Q: What does DFT (PBEsol) give for diffusion of the F interstitial or interstitialcy along the Σ7 (21-30) twin boundary in WC-type TaN (remark: not checked against measurements)?
A: The migration barrier along [0001] is 1.62 eV, the migration barrier along [4-510] is 4.09 eV, the lowest-direction migration energy relative to bulk is -1.65 eV and the migration barrier in the easiest direction minus the bulk's, plus the segregation energy is -5.72 eV.

Q: What does RPBE give for diffusion of the pair of substitutional Sn and a vacancy on Al sites along the Σ5 (310)[001] symmetric tilt grain boundary in CsCl-type IrAl (remark: not checked against measurements)?
A: The migration barrier along [001] is 1.93 eV, the migration barrier along [1-30] is 4.50 eV, the lowest-direction migration energy relative to bulk is -0.29 eV and the migration barrier in the easiest direction minus the bulk's, plus the segregation energy is -1.88 eV.